DFT results

| crystal | space group | case | functional | mean Hubbard parameter U from linear-response calculations [eV] | linear-response inter-site V averaged over the ligands [eV] | d-orbital contribution to the valence band maximum from PBEsol+U+V [%] |
|---|---|---|---|---|---|---|
| LaMn3V4O12 (lanthanum manganese vanadium oxide) | Im-3 | element: Mn | PBEsol+U+V | 7.55 | 1.05 | 39 |
| La2CuFeO6 | R-3 | element: Cu | PBEsol+U+V | 9.34 | 1.10 | 14 |